{"compound": "rutile-type SiO₂(110) slab", "system": "8.9 Å film", "method": "r²SCAN+D3(BJ)", "electron affinity [eV]": 3.60, "expt.": "SiO2 (amorphous): electron affinity = 0.9 eV (300 K, approximate)"}
{"compound": "Hf₃Zr₄TiN₈", "space_group": "Cm, no. 8", "method": "HSE06", "density of states within about 0.4 eV of the Fermi level [states/eV per atom]": 0.291}
{"compound": "MgRu₂Al₃(110) slab", "space_group": "P4/mmm, no. 123", "system": "8.7 Å film", "method": "PBEsol", "surface energy [J/m²]": 1.87}
{"compound": "Ca₃Pd₄Al₄", "space_group": "I4̄2m, no. 121", "system": "Zn dopant on a Pd site, 1 in 12", "method": "PBEsol", "density of states within about 0.4 eV of the Fermi level [states/eV per atom]": 0.463}
{"compound": "ordered W₀.₅Mo₀.₅(010) slab", "space_group": "Cmme, no. 67", "system": "6.7 Å film", "method": "r2SCAN", "mean distance to the nearest neighbour [Å]": 2.677, "distance between the film's outermost nuclei [Å]": 4.333, "shortest distance between two atoms [Å]": 2.672}
{"compound": "Ti₂CoCu₃Al₂", "space_group": "Pm, no. 6", "system": "neutral antisite Co on the Cu sublattice (next to 3 Al, 2 Co, 2 Cu and 2 Ti), 32-atom cell, from the pure elements", "method": "r2SCAN", "defect formation energy [eV]": 0.15}
{"compound": "β-KP₂SbSe₆", "system": "neutral antisite Se on the Sb sublattice, 40-atom cell, from the pure elements", "method": "PBEsol+D3(BJ)", "remark": "doubtful: it includes the strain energy of another functional's geometry", "defect formation energy [eV]": 1.80}
{"compound": "ordered Mg₀.₆₂₅Cd₀.₃₇₅S", "space_group": "P4̄, no. 81", "system": "neutral interstitial Mg, 32-atom cell", "method": "PBE0", "calculated widest gap near the Fermi level [eV]": 2.081, "calculated gap between filled and empty levels [eV]": 1.513}
{"compound": "Mg₂Hg₄Se₃Te₃", "space_group": "P1, no. 1", "system": "neutral Hg vacancy (site 3 of 4), 36-atom cell", "method": "WC", "calculated widest gap near the Fermi level [eV]": 0.361, "calculated gap between filled and empty levels [eV]": 0.000}
{"compound": "MoP", "system": "(110)-cut slab, about 8 Å thick, with As for the outermost P", "method": "HSE12", "calculated band gap [eV]": 0.00}
{"compound": "Nb₃V₃CoRh", "space_group": "R3, no. 146", "method": "MS0", "volume [Å³ per atom]": 14.7}
{"compound": "pyrite-type PdN₂", "space_group": "Pa3̄, no. 205", "system": "As dopant on a Pd site, 1 in 16", "method": "r²SCAN+D3(BJ)", "remark": "doubtful", "substitution energy [eV]": 2.02}